r²SCAN+rVV10 run on short-circuited MIM structure (insulator: wurtzite Al0.86B0.14N(0001), electrodes: MoSi2(110)), 8 cation planes thick, ordered alloy with zigzag chains of the rarer cation, tetragonal MoSi2 strained to fit the film, abrupt single-domain model, planes counted from the interface that the polarization points away from (remark: not checked against measurements; an electrode reconstructed) finished: mean net Bader charge on the cations of cation layer 7 = 2.36 e, mean net Bader charge on the cations of cation layer 8 = 2.22 e
r²SCAN+rVV10 run on orthorhombic (Pca2_1) Hf0.5Zr0.5O2(001) ferroelectric capacitor with Nb-terminated NbN(111) electrodes at zero bias, 8 cation planes thick, ordered alloy, rock-salt NbN strained to fit the film, abrupt single-domain model, polarization counted from cubic fluorite, polarized from bottom to top, with one O moved from the film's outermost layer into the electrode at the top interface, one per 79 Å², neutral cell, planes counted from the interface that the polarization points away from (remark: not checked against measurements; an electrode reconstructed) finished: mean net Bader charge on the cations of cation layer 7 = 2.65 e, mean net Bader charge on the cations of cation layer 8 = 2.01 e
r²SCAN+rVV10 run on (001)-oriented polar orthorhombic Hf0.5Zr0.5O2 (space group Pca2_1) between short-circuited (110)-oriented molybdenum electrodes, 8 cation planes thick, ordered alloy, bcc Mo strained to fit the film, abrupt single-domain model, polarization counted from cubic fluorite, with Zn in place of all the outermost cations and 1 O removed for each outermost cation at its top interface, polarized toward the top interface, planes counted from the interface that the polarization points away from (remark: not checked against measurements; the film became distorted at an interface) finished: mean net Bader charge on the cations of cation layer 7 = 2.64 e, mean net Bader charge on the cations of cation layer 8 = 0.70 e
r²SCAN+rVV10 run on orthorhombic (Pca2_1) HfO2(001) ferroelectric capacitor with Ti-terminated TiC(111) electrodes at zero bias, abrupt-interface monodomain model, film of 8 cation planes numbered in the direction P points, TiC (rock salt) epitaxially strained to the film, P vs. cubic fluorite (remark: not checked against measurements; the film became distorted at an interface) finished: mean net Bader charge on the cations of cation layer 7 = 2.51 e, mean net Bader charge on the cations of cation layer 8 = 1.91 e
r²SCAN+rVV10 run on (001)-oriented polar orthorhombic Hf0.5Zr0.5O2 (space group Pca2_1) between short-circuited (110)-oriented tungsten electrodes, 8 cation planes thick, ordered alloy, bcc W strained to fit the film, abrupt single-domain model, polarization counted from cubic fluorite, with Ru in place of the metal of the electrode's first plane at its top interface, polarized away from the top interface, planes counted from the interface that the polarization points away from (remark: not checked against measurements) finished: mean net Bader charge on the cations of cation layer 7 = 2.66 e, mean net Bader charge on the cations of cation layer 8 = 2.30 e
r²SCAN+rVV10 run on wurtzite-type Al0.86Sc0.14N(0001) capacitor with V-terminated VN(111) electrodes at zero bias, t = 8 cation layers, ordered zigzag chains of minority cations, VN (B1) strained to film, monodomain, abrupt interfaces, layers numbered along +P (remark: not checked against measurements) finished: mean net Bader charge on the cations of cation layer 7 = 2.32 e, mean net Bader charge on the cations of cation layer 8 = 1.91 e
r²SCAN+rVV10 run on a shorted capacitor of wurtzite Al0.86B0.14N (0001) between Pt(111) electrodes, 8 cation planes thick, ordered alloy with zigzag chains of the rarer cation, fcc Pt strained to fit the film, abrupt single-domain model, planes counted from the interface that the polarization points away from (remark: not checked against measurements; an electrode reconstructed) finished: mean net Bader charge on the cations of cation layer 7 = 2.36 e, mean net Bader charge on the cations of cation layer 8 = 2.33 e
r²SCAN+rVV10 run on wurtzite-type Al0.67Sc0.33N(0001) capacitor with Ti-terminated TiN(111) electrodes at zero bias, 8 cation planes thick, ordered alloy with zigzag chains of the rarer cation, rock-salt TiN strained to fit the film, abrupt single-domain model, polarized from bottom to top, with one added H atom in the layer of cation plane 3 from the bottom, one per 55 Å², neutral cell, planes counted from the interface that the polarization points away from (remark: not checked against measurements; the electrode is strained by up to 5.6%) finished: mean net Bader charge on the cations of cation layer 7 = 2.22 e, mean net Bader charge on the cations of cation layer 8 = 1.72 e
r²SCAN+rVV10 run on a shorted capacitor of tetragonal (P4mm) PbTiO3 (001) between Rh(001) electrodes, 16 cation planes thick, ending in TiO2 below and PbO above, fcc Rh strained to fit the film, abrupt single-domain model, polarized toward the top interface, planes counted from the interface that the polarization points away from (remark: not checked against measurements) finished: mean net Bader charge on the cations of cation layer 7 = 2.29 e, mean net Bader charge on the cations of cation layer 8 = 1.43 e, mean net Bader charge on the cations of cation layer 9 = 2.29 e, mean net Bader charge on the cations of cation layer 10 = 1.43 e, mean net Bader charge on the cations of cation layer 11 = 2.29 e, mean net Bader charge on the cations of cation layer 12 = 1.43 e
r²SCAN+rVV10 run on orthorhombic (Pca2_1) Hf0.5Zr0.5O2(001) ferroelectric capacitor with Ti-terminated TiN(111) electrodes at zero bias, 8 cation planes thick, ordered alloy, rock-salt TiN strained to fit the film, abrupt single-domain model, polarization counted from cubic fluorite, with Nb in place of the metal of the electrode's first plane at its top interface, polarized away from the top interface, planes counted from the interface that the polarization points away from (remark: not checked against measurements; the film became distorted at an interface) finished: mean net Bader charge on the cations of cation layer 7 = 2.54 e, mean net Bader charge on the cations of cation layer 8 = 1.96 e
r²SCAN+rVV10 run on slab of hexagonal wurtzite Ga0.67Sc0.33N(0001) in contact on both sides with the (0001) surface of short-circuited hafnium electrodes, 8 cation layers, zigzag-chain ordered alloy, hcp Hf lattice-matched to the film, monodomain, layer 1 at the interface at the tail of P (remark: not checked against measurements; an interface reacted) finished: mean net Bader charge on the cations of cation layer 7 = 1.25 e, mean net Bader charge on the cations of cation layer 8 = -0.31 e